First-principles data

* boron at the Σ7 twist grain boundary on the (0001) plane of hcp ruthenium, interstitial dopant, areal concentration 2.26×10¹⁸ m⁻²: PBEsol + Landauer transport (remark: the same calculation in r2SCAN missed its lab check on pure metals' clean boundaries; the solute changed the boundary's structure; may not be converged) segregation-induced change in GB specific resistance -0.045 fΩ m², Sharvin-corrected specific resistance 0.580 fΩ m², mean electron reflection probability 49.3 %, areal Landauer conductance 0.8502 ×10¹⁵ S/m²
* Al at the Σ27 (115)[1-10] symmetric tilt grain boundary in fcc Cu, substituted for Cu, areal solute concentration 3.01 atoms/nm²: PBEsol + Landauer transport (remark: the same calculation in r2SCAN missed its lab check on pure metals' clean boundaries; may depend on the cell's size; may not be converged; the boundary changed form in its last relaxation) segregation-induced change in GB specific resistance 0.062 fΩ m², Sharvin-corrected specific resistance 0.183 fΩ m², mean electron reflection probability 17.2 %, areal Landauer conductance 0.9378 ×10¹⁵ S/m²
* P segregated at the fcc Rh Σ5 (310)[001] symmetric tilt GB, interstitial dopant, areal concentration 1.09×10¹⁸ m⁻²: LAK + Landauer transport (remark: the same calculation in r2SCAN missed its lab check on pure metals' clean boundaries; may not be converged) segregation-induced change in GB specific resistance -0.014 fΩ m², Sharvin-corrected specific resistance 0.489 fΩ m², mean electron reflection probability 53.8 %, areal Landauer conductance 1.101 ×10¹⁵ S/m²
* Sc at the Σ3 [11̄0] symmetric tilt grain boundary with (111) boundary plane in bcc Mo, substituted for Mo, areal solute concentration 2.91 atoms/nm²: PBEsol + Landauer transport (remark: the same calculation in r2SCAN missed its lab check on pure metals' clean boundaries; may not be converged) segregation-induced change in GB specific resistance 0.069 fΩ m², Sharvin-corrected specific resistance 0.841 fΩ m², mean electron reflection probability 51.3 %, areal Landauer conductance 0.6096 ×10¹⁵ S/m²